Calculated properties

MnNiRhTa in I4̄m2 ([001] axis strained by +1.5%, remaining dimensions unchanged) was studied in DFT-HSE06 (remark: doubtful: it relaxed to a cell whose proportions differ from the given one's by over 8%), where its calculated electronic band gap equals 0.0 eV.
Co₆MoTi in P6̄m2 ((0001) in-plane biaxial strain of -3%) was studied in rVV10, where its average DOS within approximately ±0.2 eV of the Fermi level equals 0.835 states/eV per atom.
In₄S₂Se₃Te in Pm was studied in HSE06+D3(BJ), where its E_onset (α = 10 μm⁻¹) equals 2.454 eV, its reflectance (589 nm) equals 28.20 %, its 589 nm refractive index equals 3.244, its k (589 nm) equals 0.251, its 193 nm refractive index equals 1.967 and its k (193 nm) equals 2.015.
Within PBEsol+D3(BJ), chalcopyrite MgP₂Si is found to have a calculated electronic band gap of 1.0 eV. As measured, it has a band gap of 2.03 eV (chalcopyrite, 298 K, pseudodirect, E perpendicular to c, photoconductivity).
Within DFT-PBEsol, AgScSeTe in R3m is found to have a frequency of the lowest Γ-point optical mode (negative values denote imaginary frequencies) of 66.52 cm⁻¹.
Au₄V in C2/m (+1.2% [010]/[100] shear strain) was studied in DFT-HSE06, where its total magnetic moment per atom equals 0.0 μB/atom. Experiment gives unstrained Au4V (I4/m) a saturation moment per atom of 0.2 μB (0 K, approximate value, ordered alloy).
Within DFT-r2SCAN, Au₂Pt₇ in P3̄1m (at the lattice parameters of Ru₂Pt₇) is found to have a compression modulus of 326 GPa.
Within DFT-PBEsol, NO₂SrTa in Pmc2₁ (ε_[010] = +1%, uniaxial) is found to have an electron band mass of 0.51 m_0.